Within LAK on r2SCAN geometries, an O atom (bonded to 1 In, 1 Ga and 2 Zn; to 1 In, 1 Ga and 1 Zn without the defect; 2.59 Å from the defect) at an O vacancy holding two H (charge 0; as two H on metals; the missing O was bonded to 2 Ga and 1 Zn; nearest metals Ga at 1.9 Å, Zn at 2.1 Å, Ga at 2.5 Å, Ga at 3.1 Å and Zn at 3.4 Å) in glassy InGaZnO₄ (remark: such values missed their lab check; a learned potential made the glass) is found to have a ¹⁷O quadrupole coupling C_Q (eQV_zz/h) of 3.57 MHz.